Calculated properties

[r2SCAN+rVV10] TiSn3SSe7 in Pm, -1.6% biaxial strain in the (001) plane: reflectance at 589 nm = 29.09 %, n(589 nm) = 3.102, extinction coefficient κ (λ = 589 nm) = 0.820, n(193 nm) = 2.025, extinction coefficient κ (λ = 193 nm) = 2.333
[PBEsol] tetragonal Hf6Ga2C in P4/mmm: reflectance at 589 nm = 49.81 %, n(589 nm) = 3.810, n(193 nm) = 1.371, extinction coefficient κ (λ = 193 nm) = 2.267
[PBEsol] tetragonal Sc2MnAgC in P4/mmm, [001], [110] shear strain component = +2.25%: reflectance at 589 nm = 38.40 %, n(589 nm) = 2.364, extinction coefficient κ (λ = 589 nm) = 2.009, n(193 nm) = 1.469, extinction coefficient κ (λ = 193 nm) = 1.881
[LDA] Sn2STe in P4/mmm: reflectance at 589 nm = 70.77 %, n(589 nm) = 4.046, extinction coefficient κ (λ = 589 nm) = 5.468, n(193 nm) = 1.271, extinction coefficient κ (λ = 193 nm) = 1.825
[r2SCAN] trigonal Ti9In2GaN3 in P-3m1: reflectance at 589 nm = 50.35 %, n(589 nm) = 4.339, extinction coefficient κ (λ = 589 nm) = 2.540, n(193 nm) = 1.346, extinction coefficient κ (λ = 193 nm) = 2.579
[r2SCAN+rVV10] monoclinic W2Pt2S3Se5 in Pm: reflectance at 589 nm = 41.78 %, n(589 nm) = 3.970, extinction coefficient κ (λ = 589 nm) = 1.604, n(193 nm) = 2.061, extinction coefficient κ (λ = 193 nm) = 1.855
[PBEsol] antiperovskite Sc3InN in Pm-3m: reflectance at 589 nm = 51.98 %, n(589 nm) = 4.184, n(193 nm) = 1.168, extinction coefficient κ (λ = 193 nm) = 1.990
[PBEsol] cubic Ca2HgSn in Fm-3m: reflectance at 589 nm = 58.71 %, n(589 nm) = 2.143, extinction coefficient κ (λ = 589 nm) = 3.299, n(193 nm) = 0.702, extinction coefficient κ (λ = 193 nm) = 1.310
[r2SCAN] cubic NbInF3 in Pm-3m, fixed VInF3 cell (remark: doubtful: a missing or small moment may come from starting with too little spin, or none): reflectance at 589 nm = 58.31 %, n(589 nm) = 0.536, extinction coefficient κ (λ = 589 nm) = 1.668, n(193 nm) = 1.153, extinction coefficient κ (λ = 193 nm) = 0.606
[r2SCAN] orthorhombic SrMgSn2Se4 in Cmmm, (100) biaxial strain, ε = +3%: reflectance at 589 nm = 47.64 %, n(193 nm) = 1.473, extinction coefficient κ (λ = 193 nm) = 1.732
[WC] tetragonal Ir8Ni in I4/mmm, (110) biaxial strain, ε = +2%: reflectance at 589 nm = 76.40 %, n(589 nm) = 2.709, extinction coefficient κ (λ = 589 nm) = 5.671, n(193 nm) = 0.984, extinction coefficient κ (λ = 193 nm) = 1.819
[LDA] orthorhombic CrMn3Ni2 in Amm2: reflectance at 589 nm = 72.95 %, n(589 nm) = 3.735, extinction coefficient κ (λ = 589 nm) = 5.729, n(193 nm) = 0.907, extinction coefficient κ (λ = 193 nm) = 2.198